DFT results

* BiLiSr [#62]: HSE formation energy -0.97 eV/atom
* CdHg3S2Se2 [#35]: r²SCAN (remark: doubtful) formation energy -0.35 eV/atom
* AsRhS [#31]: GGA-PBEsol formation energy -0.68 eV/atom
* Sn3Ge2C3 [R3m]: r²SCAN formation energy 0.74 eV/atom
* CaNiSi2 [#63]: LDA (remark: doubtful: it includes the strain energy of another functional's geometry) formation energy -0.69 eV/atom
* P2ScZr [#166]: GGA-PBEsol formation energy -1.53 eV/atom
* high tridymite (O2Si): vdW-DF-C09 (remark: doubtful: it includes the strain energy of another functional's geometry) formation energy -2.64 eV/atom [measured: O2Si (alpha quartz, P3121): formation enthalpy = -910.94 kJ/mol, or -3.1471 eV/atom]
* Fe3MnNi3Pt [#99]: SevenNet-0 (machine-learned potential) formation energy 0.00 eV/atom
* Cr6Nb2Sn [#71]: GGA-PBEsol formation energy 0.11 eV/atom
* CsS2SeTi [#2]: GAM (remark: doubtful: it includes the strain energy of another functional's geometry) formation energy -0.99 eV/atom
* InNi4Pd2Sn [#38]: MACE-MPA-0 (machine-learned potential) formation energy -0.21 eV/atom
* Cr5Mo4 [#139]: GGA-PBEsol formation energy 0.09 eV/atom